DFT results

[DD-PBE0 on HSE06 geometries] rutile SnO2 in P42/mnm, Hg on Sn's site, charge +1, spin 1/2, about C2h symmetry, nucleus: Sn with 6 O at 2.03 to 2.09 Å, 2.03 Å from the atom with the most spin, mean of 2 alike (remark: the isotropic part lacks core polarization): isotropic ¹¹⁹Sn hyperfine coupling constant A_iso = 184 MHz, axial component b of the tin-119 hyperfine tensor (A∥ = A_iso + 2b) = -2.10 MHz